1. a free-standing (100) film of 6 cation layers cut from polar orthorhombic (Pca21) ZrO2, polar axis c, 1×2 cell, bare, doped with 2 Lu for Zr and 1 O vacancy per 51 Å² cell, dopants in the second cation layer: PBEsol on r2SCAN+rVV10 geometries (remark: not checked against measurements; the doped film is only metastable) Lu solution energy with bixbyite Lu2O3 as source and monoclinic ZrO2 as sink 0.381 eV per Lu, Δ(E_vac,near − E_vac,far) on doping (faces near to and far from the dopants) -0.31 eV